Simulation summary

[PBEsol] amorphous SiO2 surface model (OH coverage = 4.1 nm⁻²), band of the Hf-N stretch of N bonded to two C and Hf (one mode per cell) at the reacting site after the step (O)2Hf(NEtMe)2* + H2O → (O)2Hf(NEtMe)(OH)* + HNEtMe (earlier: Hf(NEtMe)4 binds at O-H and loses NEtMe as HNEtMe, then the grafted group loses NEtMe as HNEtMe to another O-H), 1.5 nm² supercell (remark: not checked against measurements; one small patch, and a learned potential made the glass; the product may have lower forms; less sure, as it couples to atoms that were held; rough, from few k-points): IR intensity per cell summed over both in-plane directions = 270 km/mol
[PBEsol] ZrO2(001) (monoclinic, hydroxylated, 7.5 bridging OH/nm²), band of the bend of OH bonded to two Zr (mixed with the rock of CH3 bonded to Si; the lower in wavenumber of 2 such; 3 modes per cell) at the reacting site after the step O-H* + SiMe3(NMe2) → O-SiMe3* + HNMe2, 1.1 nm² supercell (remark: not checked against measurements; the product may have lower forms; less sure, as it couples to atoms that were held): out-of-plane IR intensity per cell = 9.6 km/mol
[PBEsol] otherwise H-covered 3C-SiC(001)-2×1, band of the bend of SiH bonded to two C and Si (the lower in wavenumber of 2 such; one mode per cell) beside the reacting site before the step C2H2(g) → C2H2* (at the two atoms of one dimer (bare Si and bare Si)), 1.5 nm² cell (remark: not checked against measurements; less sure, as it couples to atoms that were held): out-of-plane IR intensity per cell = 0.2 km/mol
[PBEsol] β-Si3N4(0001) with 6.0 NH2 and 6.0 NH per nm², band of the Si-H stretch of SiH bonded to two Cl and N (one mode per cell) at the reacting site after the step N-H* + SiHCl3 → N-SiHCl2* + HCl, 1.5 nm² cell (remark: not checked against measurements; the product may have lower forms): out-of-plane IR intensity per cell = 1.0 km/mol